DFT results

PBE+D3 run on luzonite-type In0.25Ga0.75N finished: ΔE_f = -0.5 eV per atom